anti-CdI2-type dititanium oxide, at a pressure of 6 GPa by GFN1-xTB (tight binding) => electronic DOS in a window of about ±0.2 eV centered on the Fermi energy 1.892 states/eV per atom, average electron speed at the Fermi level 0.834 10⁵ m/s
InGaNAs (space group P3m1), under uniaxial strain of +2.4% in the [11$\bar{2}$0] direction by PW91 => electronic DOS in a window of about ±0.2 eV centered on the Fermi energy 0.118 states/eV per atom
Cr$_2$ZrCN$_2$ (space group I4mm), (001) in-plane biaxial strain of -2.4% by DFT-LDA => electronic DOS in a window of about ±0.2 eV centered on the Fermi energy 0.595 states/eV per atom, spin polarisation near the Fermi level 33.24 %, maximum local spin moment 1.838 μ_B
CuZr (space group Cm) by GGA-PBE => electronic DOS in a window of about ±0.2 eV centered on the Fermi energy 0.986 states/eV per atom
NbMoS$_4$ (space group R3m) by PBE+D3(BJ) => electronic DOS in a window of about ±0.2 eV centered on the Fermi energy 0.415 states/eV per atom
Sr$_2$MnReO$_6$ (space group Fm$\bar{3}$m) by rSCAN (remark: doubtful) => electronic DOS in a window of about ±0.2 eV centered on the Fermi energy 0.378 states/eV per atom, spin polarisation near the Fermi level -25.44 %, maximum local spin moment 3.332 μ_B
HfTa$_2$Nb$_2$Ge$_5$ (space group R3m) by r²SCAN => electronic DOS in a window of about ±0.2 eV centered on the Fermi energy 0.441 states/eV per atom
Al$_2$Se$_2$Te (space group R$\bar{3}$m) by DFT-LDA => electronic DOS in a window of about ±0.2 eV centered on the Fermi energy 0.189 states/eV per atom
Ag$_3$Sb (space group Pmm2) by GGA-PBE => electronic DOS in a window of about ±0.2 eV centered on the Fermi energy 0.292 states/eV per atom, average electron speed at the Fermi level 9.406 10⁵ m/s
ordered Ge$_{0.75}$Sn$_{0.25}$C (space group P3m1) by PBE+D3(BJ) => electronic DOS in a window of about ±0.2 eV centered on the Fermi energy 0.217 states/eV per atom
TiNbCN (space group R3m), +3.38% shear strain between [1-100] and [0001] by LAK => electronic DOS in a window of about ±0.2 eV centered on the Fermi energy 0.337 states/eV per atom
Ta$_2$Mo$_3$Co$_3$ (space group Amm2), at a pressure of 6 GPa by optB88-vdW => electronic DOS in a window of about ±0.2 eV centered on the Fermi energy 1.223 states/eV per atom
FeWSn$_2$ (space group P2$_1$), (010) in-plane biaxial strain of +1.6% by GGA-PBE => electronic DOS in a window of about ±0.2 eV centered on the Fermi energy 0.775 states/eV per atom, spin polarisation near the Fermi level -45.48 %, maximum local spin moment 2.204 μ_B, E$_{strain}$ 5.312 meV/atom, mean biaxial stress (tension positive) 2.839 GPa
Co2ScSi2 (space group I4/mmm) by GGA-PBE => electronic DOS in a window of about ±0.2 eV centered on the Fermi energy 0.529 states/eV per atom, polarization-averaged intraband plasma energy 3.854 eV, Drude ħω_p (ab-plane component) 3.295 eV, c-axis Drude plasma frequency 4.781 eV, (ρλ)_avg over directions 14.12 10⁻¹⁶ Ω m², ab-plane ρ × λ 17.21 10⁻¹⁶ Ω m²
In2PSb (space group R3m), at 6 GPa by optB88-vdW (remark: doubtful) => electronic DOS in a window of about ±0.2 eV centered on the Fermi energy 0.049 states/eV per atom
AuAgPd2In2 (space group P-6m2) by GGA-PBEsol (remark: doubtful) => electronic DOS in a window of about ±0.2 eV centered on the Fermi energy 0.372 states/eV per atom
ScSi$_3$ (space group Pm$\bar{3}$m), at the lattice parameters of ScGa$_3$ by DFT-LDA (remark: doubtful) => electronic DOS in a window of about ±0.2 eV centered on the Fermi energy 0.449 states/eV per atom, average electron speed at the Fermi level 6.994 10⁵ m/s
TiSSe, freestanding sheet by WC (remark: doubtful) => electronic DOS in a window of about ±0.2 eV centered on the Fermi energy 0.169 states/eV per atom
RhCu (space group P-6m2) by GGA-PBEsol => electronic DOS in a window of about ±0.2 eV centered on the Fermi energy 1.383 states/eV per atom, average electron speed at the Fermi level 2.678 10⁵ m/s, spin polarisation near the Fermi level -6.81 %, maximum local spin moment 0.149 μ_B
Ta2Nb3N5 (space group Immm) by GGA-PBE (remark: doubtful) => electronic DOS in a window of about ±0.2 eV centered on the Fermi energy 0.328 states/eV per atom
α-magnesium, under uniaxial strain of +1.5% in the [11$\bar{2}$0] direction by GGA-PBEsol => electronic DOS in a window of about ±0.2 eV centered on the Fermi energy 0.422 states/eV per atom, σ$_{uniaxial}$ (tensile > 0) -0.153 GPa
HfNb$_2$N$_3$ (space group I4/mmm) by r²SCAN => electronic DOS in a window of about ±0.2 eV centered on the Fermi energy 0.314 states/eV per atom
CSi$_7$ (space group Amm2), (100) in-plane biaxial strain of +2.4% by r²SCAN => electronic DOS in a window of about ±0.2 eV centered on the Fermi energy 0.056 states/eV per atom, mean biaxial stress (tension positive) 5.823 GPa
InFeO3 (space group Pm-3m), on the lattice of LaFeO3 by PBE+U => electronic DOS in a window of about ±0.2 eV centered on the Fermi energy 0.270 states/eV per atom, spin polarisation near the Fermi level 36.18 %, maximum local spin moment 4.082 μ_B